Computed values

NaH3N3C3O3Cl [R3m] ((0001) biaxial strain, ε = -1.5%) was studied in evGW@r2SCAN, where its theoretical band gap equals 9.50 eV.
Within r²SCAN, Rb2ThPbS4 [P2/m] is found to have a volume of 30.3 Å³/atom.
ordered Mg0.8Zn0.2O [Immm] was studied in SCAN (remark: doubtful: it includes the strain energy of another functional's geometry), where its energy of formation equals -2.78 eV/atom.
Within optB88-vdW, Sn2Se [P6_3/mmc] (remark: without LO-TO splitting) is found to have a top optical phonon of 128 cm-1.
Within PBEsol+D3, Cs3LuBrCl5 [P1] (remark: doubtful: it includes the strain energy of another functional's geometry) is found to have an energy of formation of -2.28 eV/atom.
Sc4Ga3N7 [R-3m] (cell parameters taken from Sc4In3N7) was studied in r²SCAN, where its mean distance to the nearest neighbour equals 2.277 Å and its mean distance from the Ga site to its 6 nearest neighbours equals 2.253 Å.
Within LAK, YNiZn4 [R3m] (remark: doubtful: it includes the strain energy of another functional's geometry) is found to have an energy of formation of -0.21 eV/atom.
YLu5Al2O2 [I4/mmm] was studied in GGA-PBEsol, where its density of states within about 0.4 eV of the Fermi level equals 0.579 states/eV per atom, its shear modulus (Hill average) equals 56.19 GPa, its Young's modulus (Hill average) equals 141.2 GPa, its highest zone-centre vibration of the computed cell equals 446.0 cm⁻¹, its energy of mixing from Y3AlO and Lu3AlO in the Pm-3m structure equals -0.134 meV/atom and its Poisson's ratio (Hill average) equals 0.256.
chalcopyrite CuBSe2 (uniaxially strained by -4.5% along [001]) was studied in PBEsol+D3, where its energy relative to the unstrained cell equals 7.110 meV/atom and its uniaxial stress, positive in tension equals -2.949 GPa.
Within PET-OMat-S (machine-learned potential), InGa2B2As5 [R3m] is found to have a lowest optical phonon at the zone centre (negative if imaginary) of 36.99 cm⁻¹.
BaCaAuP [F-43m] was studied in PET-OMAD-S (machine-learned potential), where its bulk modulus equals 49 GPa.
Mg2LaZn2 [I4/mmm] ((110) biaxial strain, ε = -1%) was studied in HSE, where its lowest optical phonon at the zone centre (negative if imaginary) equals 94.72 cm⁻¹.
Ru2PtAl3 [Cmmm] (at 4.5 gigapascals) was studied in HSE, where its density of states within about 0.2 eV of the Fermi level equals 0.151 states/eV per atom.
KVBr6 [C2/m] was studied in PET-OMat-S (machine-learned potential), where its energy of formation equals -1.05 eV/atom.
WCu2In [P4/mmm] was studied in GGA-PBEsol, where its lowest optical phonon at the zone centre (negative if imaginary) equals 89.30 cm⁻¹.
Within GGA-PBEsol, SrCa2Zr3N6 [C2/m] (remark: doubtful) is found to have a mean electronic relative permittivity of 11.06 and a long-wavelength refractive index (mean over directions) of 3.326.
Bi2Te3-type diindium tritelluride [R-3m] (uniaxially strained by +4.5% along [11-20]) was studied in M06-SX, where its density of states within about 0.2 eV of the Fermi level equals 0.163 states/eV per atom.
Within r²SCAN, AgZnF3 [Pm-3m] (cell parameters taken from KZnF3) is found to have a mean distance to the nearest neighbour of 2.191 Å and a mean distance from the Ag site to its 12 nearest neighbours of 2.861 Å.
ordered CoNiAs0.75P0.25 [I4mm] was studied in vdW-DF2 (remark: doubtful: the average over energy may be far from the value at the Fermi level itself, and can even change the other way), where its density of states within about 0.4 eV of the Fermi level equals 0.714 states/eV per atom.
Zr2Ru3Si [R-3m] was studied in GGA-PBEsol, where its volume equals 15.7 Å³/atom.
Within PBEsol+DMFT, manganese aluminum boride MAB phase ((001) biaxial strain, ε = +3%) is found to have a largest lasting moment of a d shell in the paramagnet of 0.550 μB, a largest instantaneous moment of a d shell of 1.910 μB and a mass enhancement of the quasiparticles of 1.681.
BiSbS2O2 [Cmcm] was studied in HSE, where its theoretical band gap equals 0.76 eV.
VMoC [P31m] was studied in WC, where its density of states within about 0.2 eV of the Fermi level equals 0.607 states/eV per atom.
CrSnS2 [R-3m] was studied in AM05 (remark: not the ground state; doubtful: it includes the strain energy of another functional's geometry), where its energy of formation equals -0.45 eV/atom.